Computed values

Crystal	Case	Functional	Remark	Result
initially bare bixbyite Y2O3(111), after adsorbing 0.5 HF per nm²	reaction HF(g) → HF(surface, split or whole), 1.94 nm² cell	rev-vdW-DF2//r2SCAN+rVV10	not checked against measurements	mean reaction energy between zero coverage and this coverage -2.82 eV
the reaction SiH2Br* → SiH2* + Br* on Mo(321)	-	RPBE//rev-vdW-DF2	not checked against measurements	reaction energy relative to isolated adsorbed species, without coadsorbate interactions -1.51 eV
the aqueous equilibrium [Ce(H2O)9]⁴⁺ + NH3 ⇌ [Ce(NH3)(H2O)8]⁴⁺ + H2O	-	ωB97M-V/SMD//B3LYP-D4 with no outer waters	this method missed its lab check; the method's mean absolute error on like measurements is 8.1 log units	log K for binding at 25 °C 2.8; standard-state reaction Gibbs free energy (25 °C) -15.9 kJ/mol
gas-phase dissociative ionization e⁻ + ZnEt(OEt) → Zn(OEt) + C2H5⁺ + 2 e⁻	-	PBE0-D3(BJ)//ωB97X-D3(BJ)	not checked against measurements	thermodynamic threshold (T = 0 K) 11.00 eV